First-principles data

| Compound | Symmetry | Functional | Energy of mixing ΔE<sub>mix</sub> (reference states: Sb<sub>2</sub>Te<sub>3</sub> and In<sub>2</sub>Te<sub>3</sub>, both in space group P-3m1) [meV/atom] |
|---|---|---|---|
| InSb<sub>5</sub>Te<sub>9</sub> | #157 | r²SCAN+D3(BJ) | -6.161 |